DFT results

Li₂CaMg₃Au₆ (space group Cmmm) | DFT-r2SCAN | mean distance from Li to its 14 nearest neighbours 3.061 Å